DFT results

Compound, Case, Functional, Remark, Result
"substitutional silicon (Si_Al) near the interface in an amorphous Al2O3-on-SiO2 stack, both layers amorphous", "z = 0.1 Å into a-Al2O3 (z = 0 at interface 2), bonding neighbors: 4 O", hybrid DFT (HSE06), one site in one model, "total spin magnetic moment (q = +1) 0.00 μB; minimum bond length at the Si atom (Si–O bond), charge state +1 1.570 angstrom; intrinsic atomic orbital charge, Si atom, q = +1 1.80 e"
zinc-blende SiGe, "phosphorus substitutional on germanium paired with a silicon vacancy (P_Ge–V_Si), atomically ordered alloy, net magnetization 2 μB/cell (q = -1), 1 μB/cell (q = -2)", DD-r2SCAN, "the spin is unsure; from an extrapolated curve; such barriers missed their lab check, and real ones can be far lower", "electron capture barrier Eb (classical, CCD, initial charge state q = -1) 0.02 eV; classical activation energy for hole capture at charge -2, from the CC diagram 1.32 eV"